| Crystal | System | Theory | Remark | Energy of the transition state relative to the gas-phase reactant [eV] | Energy of the transition state less that on the clean surface, both relative to the gas [eV] |
|---|---|---|---|---|---|
| reaction Rh(cod)(Cp)* → Rh(cyclo[CCHCHCHCH])(cod)* + H* on Rh(211) precovered with 7.3 CO per nm² | 1.78 nm² cell, cod: 1,5-cyclooctadiene | optB88-vdW//rev-vdW-DF2 | the same calculation in rev-vdW-DF2 missed its lab check on clean surfaces' barriers | -0.74 | 1.71 |